Task: estimate the r2SCAN+rVV10 result for orthorhombic BeHfTe in Cmcm, #63.
Answer: total DOS at the Fermi energy calculated with SOC 0.20 per eV per atom

Task: estimate the r²SCAN result for tetragonal Ta₄ZnSi in I422, #97.
Answer: total DOS at the Fermi energy calculated with SOC 0.54 per eV per atom and SOC-corrected cohesive energy 6.40 eV per atom

Q: What does r2SCAN+U+rVV10 give for Tl2PbMnCl8 in P2/m?
A: The total DOS at the Fermi energy calculated with SOC is 0.27 per eV per atom.

Q: What does r²SCAN give for orthorhombic MgPd₅Pt₆ in Immm, #71?
A: The total DOS at the Fermi energy calculated with SOC is 1.43 per eV per atom.

Q: What does r²SCAN give for trigonal Y₂Pt₆Ge in P-3m1, #164?
A: The total DOS at the Fermi energy calculated with SOC is 0.34 per eV per atom.

Q: What does r²SCAN give for cubic HfNbMn₄ in F-43m, #216?
A: The total DOS at the Fermi energy calculated with SOC is 0.53 per eV per atom and the SOC-corrected cohesive energy is 4.30 eV per atom.

Task: estimate the r²SCAN result for tetragonal Y₂Ni₄PtAs₃ in P-4m2, #115.
Answer: total DOS at the Fermi energy calculated with SOC 0.66 per eV per atom

Task: estimate the r²SCAN result for monoclinic Sr₂Pt₃Al₉ in C2/c, #15.
Answer: total DOS at the Fermi energy calculated with SOC 0.17 per eV per atom